{"formula": "amorphous In-Ga-Zn oxide (In:Ga:Zn = 2:1:3)", "case": "O atom (neighbours Zn at 1.95 Å (which has 4 O), Zn at 1.96 Å (4 O), Ga at 1.98 Å (5 O), Zn at 2.09 Å (5 O)), defect-free, quenched sample 7, 1 eV broadening, energy scale calibrated to ZnO's measured peak", "xc": "r2SCAN with a full core hole", "remark": "such values missed their lab check; a learned potential made the glass", "O K-edge NEXAFS peak position (5th of 6) [eV]": 540.4, "O K-edge NEXAFS peak position (6th of 6) [eV]": 543.5}